DFT results

PET-MAD-S 1.6+D3(BJ) (machine-learned potential) gives GaSc2InN4 (P1, No. 1) (remark: doubtful: it relaxed to a cell whose proportions differ from the given one's by over 8%) an energy of mixing from GaIn3N4 and GaSc3N4 in the Cm structure of 54.46 meV/atom.